Task: estimate the LDA result for RuSi2 (Fm-3m) (on the lattice of CoSi2).
Answer: near-Fermi-level density of states (DOS, window half-width ≈ 0.2 eV) 0.568 states/eV per atom and mean magnitude of the group velocity on the Fermi surface 6.725 10⁵ m/s

Q: What does PET-MAD-S 1.6 (machine-learned potential) give for δ3-molybdenum mononitride (-3% uniaxial strain along [1-100], other dimensions held) (remark: doubtful: the cells may differ in a second way, such as a distortion that only some of them made, so their differences needn't come from the stated change)?
A: The strain energy is 2.952 meV atom⁻¹ and the uniaxial stress (tension positive) is -13.03 GPa.

Task: estimate the LDA result for GeCO4 (P4/nbm) (on the lattice of PbCO4).
Answer: near-Fermi-level density of states (DOS, window half-width ≈ 0.4 eV) 0.634 states/eV per atom

Q: What does PBEsol give for tetragonal LaMnPS (#129)?
A: The density is 5.943 g/cm^3, the mean NN distance is 2.553 Å, the lattice constant a is 3.805 Å, the unit cell dimension c is 9.913 Å and the avg. NN distance at the Mn site (4 neighbors) is 2.300 Å.

Task: estimate the SevenNet-0 (machine-learned potential) result for trigonal AlAsInP (#156).
Answer: E$_f$ -0.37 eV atom⁻¹

Q: What does PBE give for tetragonal GeSiW (#107)?
A: The stiffness matrix element C13 is 88.18 GPa, the stiffness matrix element C33 is 390.9 GPa, the stiffness matrix element C44 is 159.7 GPa, the polycrystalline Poisson's ratio ν (Hill average) is 0.181, the longitudinal sound velocity v$_l$ (polycrystalline) is 5.990 km/s and the transverse acoustic velocity v$_T$ in polycrystalline form is 3.737 km/s.

Q: What does HSE06+D3(BJ)-ATM give for tetragonal Al$_2$BiLaO$_6$ (#121) (at 1.5 GPa)?
A: The theoretical E$_g$ (direct) is 3.923 eV.

Task: estimate the vdW-DF-C09 result for trigonal MoNbS$_2$Se$_2$ (#156).
Answer: theoretical band gap 0.00 eV

Q: What does PBEsol+U give for trigonal Co$_7$MgO$_8$ (#156) (-0.75% uniaxial strain along [0001]) (remark: not the ground state)?
A: The largest atomic spin magnetic moment is 2.744 μB.

Q: What does r2SCAN give for a nanosheet of MoO$_3$ (molybdic oxide) (+0.5% uniaxial strain in its plane, at right angles to a shortest lattice vector)?
A: The conduction band minimum below the vacuum level is 6.63 eV.

Q: What does rev-vdW-DF2 give for trigonal NbS$_2$Se$_2$Sn (#156) (remark: doubtful)?
A: The near-Fermi-level density of states (DOS, window half-width ≈ 0.4 eV) is 0.525 states/eV per atom.

Q: What does PBE give for tetragonal Lu$_4$NiP (#124)?
A: The largest atomic spin magnetic moment is 0.000 μB.